Computed values

Q: What does DFT-HSE06 give for Al3O3N in R-3m?
A: The lattice thermal conductivity along a at 300 K by the Boltzmann equation in HSE06 is 40.24 W/(m K), the lattice thermal conductivity along b at 300 K by the Boltzmann equation in HSE06 is 40.24 W/(m K), the lattice thermal conductivity along c at 300 K by the Boltzmann equation in HSE06 is 44.33 W/(m K), the free path beyond which half of the heat is carried at 300 K by the Boltzmann equation in HSE06 is 100.2 nm, the mean lattice thermal conductivity with one isotope of each element at 300 K by the Boltzmann equation in HSE06 is 41.64 W/(m K) and the share of the heat-carrying phonons' scattering that is by four-phonon collisions at 300 K by the Boltzmann equation in HSE06 is 3.0 %.

Task: estimate the HSEsol result for chalcopyrite As2BeSi in #122.
Answer: magnetic moment 0.00 μB per atom

Q: What does DFT-r2SCAN give for the (231) surface of FeNi4 in I4/m?
A: The surface energy is 2.40 J/m².

Task: estimate the DFT-r2SCAN result for orthorhombic La2O5Ti (temperature: 300).
Answer: lattice thermal conductivity along c at 300 K by the Boltzmann equation in r2SCAN 2.00 W/(m K)